Calculated properties

Within hybrid DFT (HSE06), orthorhombic magnesium sesquicarbide(100) (Pnnm, #58) (15.8 Å thick film) is found to have a conduction band minimum below the vacuum level of 3.06 eV. Within HISS, cubic IrPbNaH6(110) (F-43m, #216) (10.4 Å thick film) is found to have a conduction band minimum below the vacuum level of 2.41 eV. An atomically thin sheet of Bi2Sc2Sb2Te9 was studied in DFT (LDA), where its conduction band minimum below the vacuum level equals 4.53 eV. Within HISS, the (110) surface of IrCuO4 (I41md) (8.8 Å film) (remark: doubtful) is found to have a conduction band minimum below the vacuum level of 7.35 eV. Within DFT (PBEsol), the (100) surface of HfO2 (C2/m) (7.7 Å film) is found to have a conduction band minimum below the vacuum level of 3.00 eV. In experiments on HfO2 (phase not stated), the electron affinity is 2.7 eV. Within GAM, an atomically thin sheet of monoclinic Sn2ZrHf2S10 (Cm, #8) (1-layer) is found to have a conduction band minimum below the vacuum level of 5.57 eV. Within N12, the (11-20) surface of Zn5S2SeTe2 (R3m) (4.0 Å film) is found to have a conduction band minimum below the vacuum level of 2.73 eV. Within DFT (LDA), rhombohedral SnLiS2(10-10) (R-3m, #166) (4.3 Å thick film) (remark: doubtful: a label or description may not fit the structure that was computed) is found to have a conduction band minimum below the vacuum level of 4.93 eV. The (10-10) surface of NiAs-type BaO (P63/mmc) (9.7 Å film) was studied in hybrid DFT (HSE06), where its conduction band minimum below the vacuum level equals 0.65 eV. Measurements on BaO (Fm-3m) find an electron affinity of 0.57 eV. Within DFT (PBEsol), rhombohedral ScYCSe(11-20) (R3m, #160) (8.9 Å thick film) is found to have a conduction band minimum below the vacuum level of 3.27 eV. Within r²SCAN+rVV10, an atomically thin sheet of monoclinic MnV2Br6 (C2/m, #12) (1-layer) (remark: not the ground state) is found to have a conduction band minimum below the vacuum level of 3.65 eV. tetragonal B2CS(110) (I-42d, #122) (10.2 Å thick film) was studied in MVS, where its conduction band minimum below the vacuum level equals 4.31 eV.